Calculations on W₂GaC (P6₃/mmc, No. 194) with MS1 yield a heat of formation of 0.16 eV per atom.
With rev-vdW-DF2, we obtain for CaFe₂Al₃ (P4/mmm, No. 123) (+3.38% shear strain between [110] and [001]) a calculated band gap E_g of 0.00 eV.
With HSE06 hybrid DFT, we obtain for Na3Li5S4 (Pm) a Γ-point frequency of the computational cell's topmost phonon branch of 487.1 cm^-1.
Calculations on TlBiSTe (R3m, No. 160) with HSE06 hybrid DFT yield a mass per unit volume of 7.562 g/cc, an average nearest-neighbor distance ⟨d_NN⟩ of 3.006 Å, a lattice parameter a of 4.310 Å, a unit-cell edge length c of 23.46 Å and a mean bond length between the Tl site and its 6 nearest neighbours of 3.362 Å.
With PET-OMAD-S (machine-learned potential), we obtain for K₂PdS₂ (Cmc2₁, No. 36) a Voigt–Reuss–Hill shear modulus of 14.44 GPa, a polycrystalline Young's modulus (Hill) of 38.01 GPa, a Γ-point frequency of the computational cell's topmost phonon branch of 323.0 cm^-1, a ν_H of 0.316, a longitudinal sound velocity v_l (polycrystalline) of 3.976 km/s and an aggregate shear-wave velocity V_S of 2.061 km/s.
Calculations on 1T-vanadium diselenide (P3̄m1, No. 164) (-1.6% biaxial strain in the (0001) plane) with MN15-L yield a net spin moment of 0.36 μ_B/atom.
With PET-OMAD-S (machine-learned potential), we obtain for Ba₂RhNbO₆ (Fm3̄m, No. 225) a longitudinal sound velocity v_l (polycrystalline) of 6.397 km/s, an aggregate shear-wave velocity V_S of 3.579 km/s and a θ_D from the mean sound velocity of 504.1 K.
With DFT (PBEsol), we obtain for ordered Hg₀.₂Zn₀.₈Te (R3m, No. 160) (+3% uniaxial strain along [1-100], other dimensions held) (remark: without LO-TO splitting) a highest optical phonon frequency at Γ of 189 cm^-1.
With DFT (PBEsol), we obtain for YScGe2O7 (C2) (-2.4% biaxial strain in the (001) plane) a calculated lowest direct bandgap of 4.146 eV.
Calculations on ZrTi₂N (Cmmm, No. 65) with r2SCAN+rVV10+SOC yield a density of states within about 0.2 eV of the Fermi energy of 0.415 states/eV per atom and an avg. Fermi velocity v_F of 3.812 10⁵ m/s.
Calculations on CsN3 (P4/mmm) with r2SCAN meta-GGA yield a conduction-band effective mass of 0.71 mₑ.
With r2SCAN meta-GGA, we obtain for CaInSiH (P3m1, No. 156) a heat of formation of -0.31 eV per atom.
Calculations on ordered In₀.₂₅Ga₀.₂₅Al₀.₅N (R3̄m, No. 166) (+2% biaxial strain in the (0001) plane) with DFT (PBEsol) yield an average volume per atom of 10.0 Å³/atom.
Calculations on NbV3CN3 (P3m1) (on the lattice of NbW3CN3) with r2SCAN meta-GGA yield a phonon-limited basal-plane resistivity at room temperature of 46.22 μΩ cm, a phonon-limited electrical resistivity ρ_c at room temperature of 423.9 μΩ cm, an electron-phonon mass enhancement parameter λ of 0.449 and an electronic MFP λ_e (T = 300 K) of 3.039 nm.
Calculations on GeSi₆C (P3m1, No. 156) (+1.5% biaxial strain in the (0001) plane) with GFN1-xTB (tight binding) (remark: without LO-TO splitting) yield a highest optical phonon frequency at Γ of 514 cm^-1.
With r2SCAN meta-GGA, we obtain for GaB₂NAs₂ (P3m1, No. 156) a lowest Γ-point phonon frequency excluding acoustic modes (imaginary reported as negative) of 106.7 cm^-1.